First-principles data

Q: What does GGA-PBEsol give for monolayer MoTe2 with an adsorbed Ta_6 cluster (lowest-energy isomer identified, without surface reaction) (remark: the same calculation in r2SCAN+rVV10 missed its lab check; rests on an intact structure that is metastable against reacting with the surface; the program warned about an electronic state)?
A: The E_b/n relative to isolated adatoms (positive = attractive) is 3.46 eV, the E_(N−1) + E_1 − E_N (adsorbed clusters and isolated adatom) is 4.72 eV and the fragmentation energy into adsorbed clusters of 3 and 3 atoms is 6.02 eV.

Task: estimate the r2SCAN+rVV10 result for the Wulff shape of polar orthorhombic (Pca21) ZrO2 (polar axis c, with water at a chemical potential of -1.0 eV from a free molecule's energy at 0 K, built from the faces (001), (010), (011), (100), (101), (110), (111)) (remark: not checked against measurements).
Answer: proportion of the surface exposed as (011) faces 6 %

Q: What does r2SCAN-D4//ωB97X-D3(BJ) give for the gas-phase protolysis Pt(CH3)2(NH2)Cp + NH3 → Pt(CH3)(NH2)2Cp + CH4 (remark: the same calculation in ωB97M-V missed its lab check on transition metals' reaction enthalpies)?
A: The heat of reaction ΔH at 298 K is 21.9 kJ/mol.

Task: estimate the r2SCAN-D4//ωB97X-D3(BJ) result for gaseous Rh(SiClF2)Cl2.
Answer: singlet–triplet splitting E(S) − E(T) 16.4 kJ/mol

Q: What does r²SCAN give for ML NbOCl2 (structure type: NbOI2) (ε = -2% along the M–O chain direction, halogen-bridged axis held fixed, relaxed from a polar initial structure) (remark: the same calculation in r2SCAN+rVV10 missed its lab check)?
A: The metal off-center displacement along the metal–oxygen chain axis is 0.043 Å.

Task: estimate the G0W0 from r2SCAN + r2SCAN relaxation energies result for an Ag(i) center in fluorite CeO2 (remark: a lower state may be missing; less sure for a partly filled d or f shell; r2SCAN misplaces the host's 4f levels; the host's gap may be too narrow; not converged with the cell's size; not checked against measurements).
Answer: (2+/+) double donor level above the valence band 0.65 eV

Q: What does LAK on r2SCAN geometries give for an H atom (neighbours Zn at 1.72 Å (which has 4 O), In at 1.93 Å (3 O); nearest O at 2.43 and 2.47 Å) at an O vacancy holding one H (charge 0; as H on metal; the missing O was bonded to 2 In, 1 Ga and 1 Zn; nearest metals In at 2.0 Å, Zn at 2.2 Å, Ga at 2.4 Å, In at 2.9 Å and Ga at 3.5 Å) in amorphous In-Ga-Zn oxide (In:Ga:Zn = 2:3:1) (remark: not checked against measurements; a learned potential made the glass; it may ionize in a larger cell; this form is never the stable one in HSE06)?
A: The A_iso(¹H) is 105 MHz, the principal value of A(¹H) with the smallest magnitude is 103 MHz, the ¹H hyperfine interaction along the principal axis of second-strongest coupling is 104 MHz and the largest-magnitude principal value of the ¹H hyperfine tensor is 109 MHz.

Q: What does r2SCAN+rVV10 give for the reaction Si-O + H2 → Si-H + H-O of one molecule with one Si-O bond in densified amorphous SiO2 network (for one 1.65 Å Si–O bond chosen for its low-energy transition state, attacked Si coordinated by 4 O, leaving O by 2 Si, Si–O–Si angle 123°) (remark: the glass is a bond-switching model)?
A: The ZPE correction to the energy of the unreacted molecule next to the bond (relative to the free gas and bare glass) is 0.08 eV, the ZPE of the transition state minus that of the free gas and the empty glass is 0.10 eV and the ZPE correction to the reaction energy (from the gas-phase molecule and pristine glass) is 0.25 eV.

Q: What does HSE06 ΔSCF on r2SCAN+rVV10 geometries give for a surface Al atom (bonded to 3 O, and to F of the adsorbate; 0.3 Å above the adsorbate-free surface's top heavy atom; one of 3 alike) beside intact adsorbed TiF4 on bare α-Al2O3(0001) (coverage 0.73 per nm²) (remark: its lab check passed, but had no case like this; partly dissociated, with a bond stretched by over 18%)?
A: The Al 2p3/2 binding energy shift relative to the substrate peak is 0.53 eV.

Q: What does r²SCAN give for an O atom (bonded to 1 In, 1 Ga and 1 Zn; to 1 In, 1 Ga and 2 Zn without the defect; 3.60 Å from the defect) at an O vacancy (charge +2; the missing O was bonded to 1 Ga and 3 Zn; nearest metals Zn at 1.7 Å, Zn at 2.4 Å, Ga at 2.4 Å, Zn at 3.0 Å and Ga at 3.3 Å) in amorphous multicomponent oxide with In, Ga and Zn cations in a mole ratio of 1:1:2 (remark: not checked against measurements; a learned potential made the glass; includes a lasting rearrangement of the glass; without the cell's charged background, about 0.2 eV higher per unit of positive charge; with the core hole its sign may differ)?
A: The O 1s BE shift (initial state only) vs. mean O BE of the defect-free film is -0.06 eV and the initial-state O 1s core-level binding energy shift relative to the same atom in the defect-free structure is -0.53 eV.

Q: What does r²SCAN give for Al3Sc in Pm-3m (L12 structure, under a constant hydrostatic pressure of 8 GPa, in shear on (111) along [11-2], other stresses relaxed, stress and strain counted from the hydrostatic state)?
A: The shortest Al–Al bond length at peak stress among bonds present in the unstrained crystal is 2.78 Å, the longest Al–Al bond length at peak stress (bonds as defined in the unstrained crystal) is 3.14 Å, the minimum Al–Sc distance at maximum stress among atoms that are neighbors in the unstrained crystal is 2.78 Å and the longest Al-Sc distance at maximum stress among pairs that are neighbours in the undeformed lattice is 3.14 Å.

Task: estimate the PBEsol ΔSCF on r2SCAN+rVV10 geometries result for a C atom (bonded to H and 2 C, and to Si of the surface; one of 2 alike) of intact adsorbed aniline on bare 4H-polytype SiC(11-20) (surface coverage 0.93 nm⁻²) (remark: not checked against measurements).
Answer: core-level C 1s binding-energy shift relative to C bonded to H and 2 C in gaseous aniline, a mean over 2 such atoms -0.29 eV